First-principles data

When the first transition state in the aqueous cleavage of the Ga-N bond of [Ga(OH)3-NH2]⁻ (a cluster model of GaN in an alkali) by HCl (3 further explicit waters, etchant at 1 mol/L, its parts already together, a path on which the metal first binds the new group; at this point: Ga-Cl forms) is calculated with ωB97M-V/SMD//B3LYP-D4, the Wiberg index of the scissile Ga–N bond to the leaving group is 0.47, the intrinsic atomic orbital partial charge on the central gallium atom is 1.30 e, the IAO atomic charge on the departing N atom is -0.77 e and the Wiberg index of the developing Ga···Cl bond is 0.13. When the intermediate in the aqueous cleavage of the Ga-N bond of Ga(OH)2(H2O)-NHGa(OH)2(H2O) (a cluster model of GaN) by HF (3 further explicit waters, etchant at 1 mol/L, a path on which the metal first binds the new group; at this point: with the bond whole and a new group other than water on the metal) is calculated with ωB97M-V/SMD//B3LYP-D4, the Wiberg index of the scissile Ga–N bond to the leaving group is 0.53, the intrinsic atomic orbital partial charge on the central gallium atom is 1.36 e, the IAO atomic charge on the departing N atom is -0.95 e and the Wiberg bond index of the newly formed Ga–F bond is 0.46.